DFT-PBEsol run on C11b MoSi2 with Ta substituted on Si sites at the (112)[1-10] symmetric tilt grain boundary, one solute atom per 0.82 nm² (remark: not checked against measurements) finished: Rice-Wang change in the work of separation per solute atom (negative if embrittling) (solute left where the cleavage finds it) = 0.71 eV
transition-state theory on HSE06-D3(BJ)//r2SCAN+rVV10 run on methylated amorphous SiO2 (a model of SiOCH), with 2.8 Si-CH3 and 1.4 OH per nm², reaction C2F3O2* + H2 → CF3COOH + H* at a full inhibitor layer of CF3COOH (bound by CF3COOH + OH* → C2O2F3* + H2O; 0.7 per nm²), 1.45 nm² cell, gas at 10 Pa (remark: r2SCAN+rVV10 missed its lab check on layers' densities and losses; one patch of a glass that a learned potential made; the slab may have a lower form) finished: Arrhenius activation energy of the reaction from the adsorbed state (250 °C) = 1.84 eV, log10 of the rate constant of the reaction from the adsorbed state in s⁻¹ (250 °C) = -8.7, log10 of the reverse rate constant in s⁻¹ (250 °C) = 1.8, log10 of the reaction probability per collision (250 °C) = -20.6
r2SCAN on r2SCAN+rVV10 geometries run on hydroxylated wurtzite ZnO(0001) surface with 5.6 OH per nm² in bridge sites, surface Zn atom (bonded to 4 O; 1.2 Å below the adsorbate-free surface's top heavy atom; one of 2 alike) beside the adsorbed product of the step OH* + aniline → NHPh* + H2O, coverage 0.92 per nm² (remark: the slab has an unscreened polarization field; the product may have lower forms) finished: Bader charge of Zn (ground state) = 1.29 e, Bader charge of Zn (with the core hole, counting its charge) = 1.84 e, range of the initial-state Zn 2p3/2 shifts over the like atoms (highest less lowest) = 0.12 eV
scalar-relativistic r2SCAN run on N + Cl system (two neutral atoms in free space), lowest electronic state found, spin-unrestricted finished: expectation value of S² (0.35 Å apart) = 0.00, expectation value of S² (0.4 Å apart) = 0.00, expectation value of S² (0.45 Å apart) = 0.00, expectation value of S² (0.5 Å apart) = 0.00, expectation value of S² (0.6 Å apart) = 2.01, expectation value of S² (0.7 Å apart) = 2.01
ωB97M-V//ωB97X-D3(BJ) run on gaseous GeF3Cl, name: chlorotrifluorogermane (remark: not checked against measurements) finished: adiabatic ionization energy = 12.66 eV, vertical electron affinity = 0.22 eV, adiabatic electron affinity = 1.73 eV, anion vertical detachment energy = 3.74 eV
HSE06 + one-dimensional multiphonon theory run on β-Si3N4 (P63/m), P on Si's site next to interstitial H, net spin 1 μB at charge -1 and 0 μB at charge -2 (remark: it has rearranged away from the named sites; one charge is never the lowest (negative U); from an extrapolated curve; other routes probably dominate; such values missed their lab check badly, and real capture can be far faster) finished: direct multiphonon capture cross-section at 300 K (hole capture at charge -2) = 1.3e-24 cm², direct multiphonon capture cross-section at 450 K (hole capture at charge -2) = 6.2e-24 cm², direct multiphonon capture coefficient at 300 K (hole capture at charge -2) = 1.5e-17 cm³/s, activation energy of the capture cross-section near 300 K (hole capture at charge -2) = 0.07 eV
PBE0-D3(BJ)//ωB97M-V run on the gas-phase reaction RuCpEt(CO)2 + SiH4 → RuCpH(CO)2 + SiH3Et (remark: not checked against measurements; oxidative addition wasn't searched) finished: activation enthalpy at 298 K (one step, from separated reactants) = 290.7 kJ/mol
DFT-r2SCAN run on a-InGaZnO (In:Ga:Zn = 2:2:1) with one O atom replaced by F, at an O site originally bonded to In at 2.10 Å, In at 2.11 Å, In at 2.16 Å, In at 2.65 Å, Fermi level at the conduction band minimum, against ½F2 and ½O2 (remark: a learned potential made the glass; not checked against measurements; one site in one model; in a larger cell the conduction band may take its electrons; includes a lasting rearrangement of the glass) finished: formation energy (charge -1) = -0.18 eV
r2SCAN+rVV10//rev-vdW-DF2 run on adsorbed CHNH on Al-terminated RuAl(100) (remark: the same calculation in rev-vdW-DF2 missed its lab check) finished: formation energy (against CH4(g), NH3(g) and H2(g)) = 1.48 eV
TASK run on regular As-As bond with added H near the interface of Al2O3 on As-terminated In0.5Ga0.5As(001), 1.2 Å into the In0.5Ga0.5As from interface 1, the upper As-terminated (001) face of In0.5Ga0.5As against Al2O3 (remark: one site in one model; shallow levels aren't counted; includes a wider rearrangement of the stack) finished: stable charge across the gap of In0.5Ga0.5As = 1 e
r2SCAN-D4//ωB97X-D3(BJ) run on silyl-transfer reaction SiCl(CH3)3 + SiH4 → CH3SiCl(CH3)SiH3 + CH4 in the gas phase (remark: not checked against measurements) finished: reaction enthalpy at 298 K = 7.7 kJ/mol
one-shot HSE06 on r2SCAN+rVV10 orbitals and geometries run on Pca2_1 HfO2 (100) slab in vacuum (6 cation layers), polar axis c, with 1 × (O replaced by 2 Cl) on each face per 25 Å² cell (remark: not checked against measurements; the k-mesh can miss a band edge) finished: electron affinity (from the bulk band edge, mean of both faces) = 3.15 eV